We ran HISS on Co7NiCu4 (P3m1) (remark: doubtful: the run may have ended in a false, metastable or unconverged electronic or spin state) and found that its near-Fermi-level density of states (DOS, window half-width ≈ 0.4 eV) is 0.305 states/eV per atom, its electron spin polarization in an energy window around E$_{F}$ is -30.10 % and its maximum spin magnetic moment on a single atom is 2.205 Bohr magnetons.

When Rb$_{i}^{0}$ in Rb$_{2}$LiTiCl$_{6}$ (rubidium lithium titanium chloride) (P-3m1) (30-atom cell, chemical potentials of the pure elements) is calculated with r2SCAN+D3(BJ) (remark: doubtful: it includes the strain energy of another functional's geometry), the E$_{f}$ is -0.54 eV.

When a sheet of Mo$_{2}$WSe$_{4}$Te$_{2}$ is calculated with MS0 (remark: doubtful), the E$_{vac}$ − E$_{CBM}$ is 4.17 eV.

We ran DFT-r2SCAN on Al3BAs3P (Cm) and found that its mean nearest-neighbour distance of As is 2.255 Å and its mean nearest-neighbour distance of P is 1.985 Å.

We ran r2SCAN+D4 on BiKSeTe (R3m) and found that its average volume per atom is 33.3 Å³/atom.

We ran r2SCAN+D3(BJ) on the (110) surface of Nb3W4Mo4 (C2/m) (8.9 Å film) (remark: doubtful: it includes the strain energy of another functional's geometry) and found that its specific surface energy is 3.68 J/m2.

When an intermetallic Pd$_{4}$Ag(001) slab (Immm) (t$_{film}$ = 20.8 Å) is calculated with DFT-PBEsol, the work function φ is 5.08 eV.

When Ag$_{2}$RuO$_{2}$F$_{4}$ (C2/m) is calculated with SCAN+rVV10, the average volume per atom is 13.6 Å³/atom.

When HfO2 (phase not stated) is measured, the band gap is 6.0 eV (gate oxide). We ran DFT-r2SCAN on Va$_{O}^{0}$ in rutile hafnium dioxide (24-atom supercell) and found that its calculated largest energy gap near the Fermi level is 2.672 eV and its calculated electronic gap between occupied and empty levels is 1.474 eV.

We ran DFT-PBEsol on a (100) film of intermetallic Pd$_{7}$Ni$_{5}$ (t ≈ 11 Å, outermost Ni atoms replaced with Au) and found that its net magnetic moment μ is 0.42 μB per atom.

When ZrFe$_{4}$Si$_{2}$ (zirconium iron silicide) (P4$_{2}$/mnm) is calculated with PET-OMat-S (machine-learned potential), the average volume per atom is 12.6 Å³/atom.

When Zn$_{In}$ (next to 2 As and 2 Sb) in GaIn$_{3}$As$_{3}$Sb (Pm) (1 out of 12) is calculated with SOGGA, the energy of substitution is 0.20 eV.

We ran DFT-r2SCAN on Zr3Ti3Au2 (Pmm2) and found that its lattice constant a is 5.306 Å, its unit-cell parameter b is 5.338 Å and its lattice parameter c is 5.292 Å.

We ran DFT-HSE06 on Ta$_{Mo}$ in zirconium(IV) molybdate (C2/m) (1 out of 8) and found that its M$_{tot}$ per cell is 1 Bohr magnetons and its maximum spin magnetic moment on a single atom is 0.819 Bohr magnetons.

When a neutral Rh-on-Cr antisite in CrFe4Rh (F-43m) (24-atom cell) is calculated with DFT-PBEsol (remark: doubtful), the mean outward displacement of first-shell atoms from the defect site is 0.007 Å and the maximum host-atom displacement is 0.010 Å.

We ran HSE12s on the (010) surface of Cs6AlSb3 (P21/m) (12.9 Å film) and found that its calculated band-gap energy is 0.63 eV.

When a Na$_{5}$H$_{4}$F(100) slab (C2/m) (t$_{film}$ = 9.7 Å) is calculated with DFT-r2SCAN, the specific surface energy is 0.79 J/m2.

We ran DFT-r2SCAN on an intermetallic Ca$_{2}$Zn$_{3}$(100) slab (Immm) (t$_{film}$ = 4.4 Å) and found that its work function φ is 2.83 eV.

When Ni$_{Pt}$ in IrPtGe (iridium platinum germanide) (F-43m) (1 out of 8) is calculated with rVV10, the near-Fermi-level density of states (DOS, window half-width ≈ 0.4 eV) is 0.359 states/eV per atom.

We ran r2SCAN+SOC on Mo substituting for Si in Hf3Si2 (P4/mbm) (1 in 12) and found that its near-Fermi-level density of states (DOS, window half-width ≈ 0.4 eV) is 0.616 states/eV per atom.

We ran DFT-PBEsol on Va$_{Mg}^{0}$ (site 2 of 2) in Mg$_{3}$MoN$_{4}$ (magnesium molybdenum nitride) (C2/m) (48-atom supercell) (remark: doubtful: the moment doesn't fit the electron count, so bands are partly filled on this k-mesh) and found that its M$_{tot}$ per cell is 1.633 Bohr magnetons and its maximum spin magnetic moment on a single atom is 0.181 Bohr magnetons.

When the (10-11) surface of Co2Pd3 (R-3m) (6.9 Å film) is calculated with MEAM (force field), the specific surface energy is 1.89 J/m2.

We ran DFT-r2SCAN on Hg$_{Ag}$ in Ag$_{2}$IrF$_{6}$ (silver iridium fluoride) (P-31m) (1 out of 6) (remark: doubtful) and found that its near-Fermi-level density of states (DOS, window half-width ≈ 0.4 eV) is 0.340 states/eV per atom.

We ran DFT-r2SCAN on an intermetallic AgInBi(110) slab (F-43m) (t$_{film}$ = 7.2 Å) and found that its mean NN distance is 2.894 Å, its distance between the top and bottom atomic planes of the slab is 5.158 Å and its minimum distance between any two atoms is 2.795 Å.

We ran DFT-HSE06 on a (101) film of intermetallic Sc$_{5}$Pd$_{4}$Al (approximately 10 Å thick, {510} in cubic notation, with gold replacing the outermost palladium) and found that its work function φ is 3.72 eV.

We ran DFT-PBEsol on an intermetallic FePt$_{4}$Ni$_{3}$(100) slab (I4/mmm) (t$_{film}$ = 9.5 Å) and found that its near-Fermi-level density of states (DOS, window half-width ≈ 0.2 eV) is 1.236 states/eV per atom, its electron spin polarization in an energy window around E$_{F}$ is -40.28 % and its maximum spin magnetic moment on a single atom is 3.246 Bohr magnetons.

When BiPt$_{2}$SbAs$_{2}$ (P2$_{1}$) is calculated with DFT-PBEsol, the optical reflectivity at a wavelength of 589 nm is 58.56 %, the extinction coefficient k at 589 nm is 3.552, the real refractive index (193 nm) is 1.351 and the extinction coefficient k at 193 nm is 2.329.

When Y5PtS4 (I4/mmm) is calculated with DFT-HSE06, the near-Fermi-level density of states (DOS, window half-width ≈ 0.4 eV) is 0.425 states/eV per atom.

We ran mBEEF on a tin(II) selenide(110) slab (I4/mmm) (t$_{film}$ = 9.1 Å) (remark: doubtful: it includes the strain energy of another functional's geometry) and found that its specific surface energy is 0.17 J/m2.

When Va$_{N}^{0}$ in SnGe$_{2}$N$_{4}$ (I-42d) (28-atom supercell) is calculated with DFT-HSE06, the calculated largest energy gap near the Fermi level is 0.930 eV, the calculated electronic gap between occupied and empty levels is 0.636 eV, the M$_{tot}$ per cell is 1 Bohr magnetons and the maximum spin magnetic moment on a single atom is 0.098 Bohr magnetons.

We ran DFT-PBEsol on a (100) slab of Mo$_{2}$CoB$_{2}$ (molybdenum cobalt boride) (Immm) (t$_{film}$ = 11.0 Å) and found that its work function φ is 4.53 eV.

We ran DFT-r2SCAN on Al$_{Si}$ in cubic barium silicide (1 out of 32) and found that its M$_{tot}$ per cell is 1 Bohr magnetons and its maximum spin magnetic moment on a single atom is 0.157 Bohr magnetons.